| formula | symmetry | case | functional | remark | result |
|---|---|---|---|---|---|
| RbLuO<sub>2</sub> | R-3m | - | DFT (PBE) | - | hole effective mass m<sub>h</sub>* harmonically averaged over directions 0.946 m₀ |
| InAl<sub>2</sub>Sb<sub>3</sub> | P3m1 | at 4.5 GPa | DFT-LDA | - | hole effective mass m<sub>h</sub>* harmonically averaged over directions 0.146 m₀ |
| Cs<sub>4</sub>TiGeCl<sub>12</sub> | R-3m | at 8 GPa | r²SCAN+D3(BJ) | doubtful | hole effective mass m<sub>h</sub>* harmonically averaged over directions 1.199 m₀ |
| YSc<sub>2</sub>InN<sub>4</sub> | P2/m | +3.6% biaxial strain in the (001) plane | DFT (PBEsol) | - | hole effective mass m<sub>h</sub>* harmonically averaged over directions 0.368 m₀; energy relative to the unstrained structure 38.55 meV per atom; average in-plane stress (σ<sub>xx</sub> + σ<sub>yy</sub>)/2 (tensile > 0) 13.33 GPa |
| La<sub>2</sub>ScAlO<sub>6</sub> | P4/mmm | at 4.5 GPa | DFT (PBEsol) | - | hole effective mass m<sub>h</sub>* harmonically averaged over directions 0.743 m₀ |
| SrPbTi2O6 | Amm2 | -2% biaxial strain in the (001) plane | DFT (PBE) | - | hole effective mass m<sub>h</sub>* harmonically averaged over directions 0.950 m₀ |
| Rb<sub>2</sub>AgInF<sub>6</sub> | Fm-3m | - | DFT (r2SCAN) | doubtful | hole effective mass m<sub>h</sub>* harmonically averaged over directions 2.145 m₀ |
| InAlO3 | P63/mmc | - | DFT (r2SCAN) | - | hole effective mass m<sub>h</sub>* harmonically averaged over directions 1.484 m₀ |
| delafossite ScCuO<sub>2</sub> | R-3m | at 1.5 GPa | DFT-LDA | doubtful | hole effective mass m<sub>h</sub>* harmonically averaged over directions 0.901 m₀ |
| SnTi<sub>2</sub>O<sub>6</sub> | C222 | - | DFT (PBE) | doubtful | hole effective mass m<sub>h</sub>* harmonically averaged over directions 2.834 m₀ |
| PbGeSSe | Pmc2<sub>1</sub> | -1% biaxial strain in the (010) plane | DFT-LDA | - | hole effective mass m<sub>h</sub>* harmonically averaged over directions 0.382 m₀ |
| PbSi<sub>3</sub>C<sub>4</sub> | P3m1 | - | DFT-LDA | - | hole effective mass m<sub>h</sub>* harmonically averaged over directions 0.597 m₀; isotropic shear modulus μ (Hill approximation) 150.2 GPa; E<sub>Hill</sub> 357.1 GPa; stiffness matrix element C11 410.6 GPa; stiffness matrix element C12 99.83 GPa |